Simulation summary

rev-vdW-DF2 gives P2 adsorbed on Si-terminated TaSi2(10-12) (remark: the surface itself rearranges) a shortest adsorbate-to-substrate P–Si bond distance of 2.29 Å, a shortest adsorbate-to-substrate P–Ta bond distance of 2.52 Å and a d(P–P) in the adsorbate of 2.28 Å.
rev-vdW-DF2 predicts that PH(ads) on Mo₃Si(110) with Si termination has a shortest adsorbate-to-substrate P–Si bond distance of 2.22 Å, a shortest adsorbate-to-substrate P–Mo bond distance of 2.50 Å, a shortest adsorbate-to-substrate H–Mo bond distance of 1.94 Å and an adsorbate P–H bond length of 1.58 Å.